Simulation summary

* (111)-oriented germanium passivated with one hydrogen atom on each topmost atom, ordered monolayer of the alkene C8H8 (Ge-H* + R-CH=CH2 → Ge-CH2CH2R*, R = phenyl), coverage 4.81 molecules nm⁻², 2 per surface cell: rev-vdW-DF2 (remark: this kind of calculation missed its lab check; such changes were mostly too negative) vacuum level shift ΔE_vac on coating, excluding band bending -0.66 eV
* bare Nb(110) surface, ordered monolayer of the amine C4H11N (R-NH2 → RNH2*, R = butyl), coverage 3.72 molecules nm⁻², 2 per surface cell: BEEF-vdW on rev-vdW-DF2 geometries (remark: this kind of calculation missed its lab check; such changes were mostly too negative) ΔWF upon coating -2.30 eV
* bare Ni(111) surface, ordered monolayer of the alcohol C10H5F17O (R-OH → RO* + ½ H2, R = 1H,1H,2H,2H-perfluorodecyl), coverage 3.21 molecules nm⁻², 1 per surface cell: r2SCAN+rVV10 on rev-vdW-DF2 geometries (remark: this kind of calculation missed its lab check; such changes were mostly too negative) ΔWF upon coating -0.19 eV
* bare Co(0001) surface, ordered monolayer of the alkyne C20H38 (R-C≡CH → RCC* + ½ H2, R = octadecyl), coverage 4.76 molecules nm⁻², 1 per surface cell: rev-vdW-DF2 (remark: this kind of calculation missed its lab check; such changes were mostly too negative) ΔWF upon coating -1.38 eV
* bare NiAl(110), ordered monolayer of the phosphonic acid C4H11O3P (R-PO(OH)2 → RPO3H* + ½ H2, R = butyl), 3.46 molecules per nm², 2 per cell: rev-vdW-DF2 (remark: this kind of calculation missed its lab check; such changes were mostly too negative) ΔWF upon coating -1.72 eV
* bare w-ZnO(10-10), ordered monolayer of the phosphonic acid C11H25O3P (R-PO(OH)2 → RPO3H* + H*, R = undecyl, H* on a surface anion), coverage 3.98 molecules nm⁻², 2 per surface cell: r2SCAN+rVV10 on rev-vdW-DF2 geometries (remark: this kind of calculation missed its lab check; such changes were mostly too negative; a proton has passed between the heads, so the equation gives their average form) vacuum level shift ΔE_vac on coating, excluding band bending -0.17 eV
* adsorbate-free RuAl(110), ordered monolayer of the phosphonic acid C4H11O3P (R-PO(OH)2 → RPO3H* + ½ H2, R = butyl), coverage 3.19 molecules nm⁻², 2 per surface cell: r2SCAN+rVV10 on rev-vdW-DF2 geometries (remark: this kind of calculation missed its lab check; r2SCAN+rVV10's magnetism here may be an artefact; such changes were mostly too negative) ΔWF upon coating -1.39 eV
* bare Ru(0001) surface, ordered monolayer of the carboxylic acid C8H8O2 (R-COOH → RCOO* + ½ H2, R = benzyl), coverage 3.17 molecules nm⁻², 1 per surface cell: rev-vdW-DF2 (remark: this kind of calculation missed its lab check; such changes were mostly too negative) ΔWF upon coating -1.31 eV
* uncovered (110) surface of SnO2 with the rutile structure, ordered monolayer of the thiol C12H23F3S (R-SH → RS* + H*, R = 12,12,12-trifluorododecyl, H* on a surface anion), coverage 2.33 molecules nm⁻², 1 per surface cell: BEEF-vdW on rev-vdW-DF2 geometries (remark: this kind of calculation missed its lab check; sensitive to the slab's thickness; such changes were mostly too negative) vacuum level shift ΔE_vac on coating, excluding band bending -0.81 eV
* bare Ti(0001) surface, ordered monolayer of the carboxylic acid C7H6O2 (R-COOH → RCOO* + ½ H2, R = phenyl), coverage 4.49 molecules nm⁻², 2 per surface cell: BEEF-vdW on rev-vdW-DF2 geometries (remark: this kind of calculation missed its lab check; r2SCAN+rVV10's magnetism here may be an artefact; such changes were mostly too negative; a carboxylate has bent over, and binds through its carbon too; without spin, though the layer may be magnetic) ΔWF upon coating -1.17 eV
* bare Cu(111) surface, ordered monolayer of the phosphonic acid C12H27O3P (R-PO(OH)2 → RPO3* + H2, R = dodecyl), coverage 5.21 molecules nm⁻², 2 per surface cell: BEEF-vdW on rev-vdW-DF2 geometries (remark: this kind of calculation missed its lab check; such changes were mostly too negative; the molecules pull a cation off the surface, and may etch it) ΔWF upon coating -0.34 eV
* bare Al(111) surface, ordered monolayer of the alkyne C6H10 (R-C≡CH → RCC* + ½ H2, R = butyl), coverage 4.15 molecules nm⁻², 2 per surface cell: optB88-vdW on rev-vdW-DF2 geometries (remark: this kind of calculation missed its lab check; such changes were mostly too negative; noisy by about 0.05 eV; a thicker slab binds a little more weakly) ΔWF upon coating -1.11 eV
* bare Pt(111) surface, ordered monolayer of the amine C8H19N (R-NH2 → RNH2*, R = octyl), coverage 5 molecules nm⁻², 1 per surface cell: BEEF-vdW on rev-vdW-DF2 geometries (remark: this kind of calculation missed its lab check; such changes were mostly too negative) ΔWF upon coating -3.64 eV
* bare Ta(110) surface, ordered monolayer of the phosphonic acid C2H7O3P (R-PO(OH)2 → RPO3H* + ½ H2, R = ethyl), coverage 5.21 molecules nm⁻², 2 per surface cell: rev-vdW-DF2 (remark: this kind of calculation missed its lab check; such changes were mostly too negative) ΔWF upon coating -2.82 eV
* bare β-Mo2N(001), ordered monolayer of the thiol C12H26S (R-SH → RS* + ½ H2, R = dodecyl), 3.69 molecules per nm², 2 per cell: r2SCAN+rVV10 on rev-vdW-DF2 geometries (remark: this kind of calculation missed its lab check; r2SCAN+rVV10's magnetism here may be an artefact; such changes were mostly too negative) ΔWF upon coating -0.76 eV
* bare Rh(111) surface, ordered monolayer of the carboxylic acid C12H24O2 (R-COOH → RCOO* + ½ H2, R = undecyl), coverage 4.02 molecules nm⁻², 1 per surface cell: r2SCAN+rVV10 on rev-vdW-DF2 geometries (remark: this kind of calculation missed its lab check; such changes were mostly too negative) ΔWF upon coating -1.42 eV
* (001) face of bare monoclinic WO3, ordered monolayer of the carboxylic acid C12H22O2 (R-COOH → RCOO* + H*, R = undec-10-enyl, H* on a surface anion), coverage 3.69 molecules nm⁻², 2 per surface cell: optB88-vdW on rev-vdW-DF2 geometries (remark: this kind of calculation missed its lab check; such changes were mostly too negative; protons moved, so the layer isn't quite the equation's product) vacuum level shift ΔE_vac on coating, excluding band bending -1.54 eV
* adsorbate-free ZrN(100), ordered monolayer of the thiol C6H6S (R-SH → RS* + ½ H2, R = phenyl), coverage 4.77 molecules nm⁻², 2 per surface cell: BEEF-vdW on rev-vdW-DF2 geometries (remark: this kind of calculation missed its lab check; such changes were mostly too negative) ΔWF upon coating 1.00 eV
* bare Ir(111) surface, ordered monolayer of the carboxylic acid C7H6O2 (R-COOH → RCOO* + ½ H2, R = phenyl), coverage 5.24 molecules nm⁻², 2 per surface cell: rev-vdW-DF2 (remark: this kind of calculation missed its lab check; such changes were mostly too negative) ΔWF upon coating -2.48 eV
* (001) face of bare monoclinic HfO2, ordered monolayer of the alcohol C10H5F17O (R-OH → RO* + H*, R = 1H,1H,2H,2H-perfluorodecyl, H* on a surface anion), coverage 3.79 molecules nm⁻², 1 per surface cell: optB88-vdW on rev-vdW-DF2 geometries (remark: this kind of calculation missed its lab check; such changes were mostly too negative; the surface may rebuild to a lower form) vacuum level shift ΔE_vac on coating, excluding band bending 0.52 eV
* bare β-Ga2O3(010), ordered monolayer of the sulfonic acid C4H10O3S (R-SO3H → RSO3* + H*, R = butyl, H* on a surface anion), 4.37 molecules per nm², 3 per cell: BEEF-vdW on rev-vdW-DF2 geometries (remark: this kind of calculation missed its lab check; such changes were mostly too negative) vacuum level shift ΔE_vac on coating, excluding band bending -1.07 eV
* adsorbate-free AlN(10-10), ordered monolayer of the carboxylic acid C5H10O2 (R-COOH → RCOO* + H*, R = butyl, H* on a surface anion), coverage 4.32 molecules nm⁻², 2 per surface cell: rev-vdW-DF2 (remark: this kind of calculation missed its lab check; such changes were mostly too negative) vacuum level shift ΔE_vac on coating, excluding band bending -0.82 eV
* adsorbate-free GaN(10-10), ordered monolayer of the carboxylic acid C8H8O2 (R-COOH → RCOO* + H*, R = benzyl, H* on a surface anion), coverage 4.06 molecules nm⁻², 2 per surface cell: rev-vdW-DF2 (remark: this kind of calculation missed its lab check; such changes were mostly too negative) vacuum level shift ΔE_vac on coating, excluding band bending -0.81 eV
* uncovered (110) surface of TiO2 with the rutile structure, ordered monolayer of the carboxylic acid C12H24O2 (R-COOH → RCOO* + H*, R = undecyl, H* on a surface anion), coverage 3.49 molecules nm⁻², 2 per surface cell: optB88-vdW on rev-vdW-DF2 geometries (remark: this kind of calculation missed its lab check; sensitive to the slab's thickness; such changes were mostly too negative) vacuum level shift ΔE_vac on coating, excluding band bending -1.22 eV